First-principles data

Formula & Case & Functional & Remark & Concentration of defects at which the phonon thermal conductivity at room temperature falls by 10% [cm⁻³] & Concentration of defects at which the phonon thermal conductivity at room temperature falls by 50% [cm⁻³] \\
\hline
GaN & cerium replacing gallium, charge state +1, free-carrier scattering neglected, directionally averaged & r2SCAN + T-matrix and Boltzmann transport & this method missed its lab check on dopants that give free carriers; the defect's scattering is probably a little low & 2e+18 & 4.8e+19 \\
m-HfO$_2$ & phosphorus replacing oxygen, 3-fold O site, q = -1, P relaxed off-site, no phonon-carrier scattering, isotropic average & HSE06 (partly with r2SCAN force constants) + T-matrix and Boltzmann transport & the same calculation in r2SCAN missed its lab check on dopants that give free carriers; the defect's scattering is probably a little low; the host's anharmonic force constants fit less well than usual & 3.1e+19 & 5e+20 \\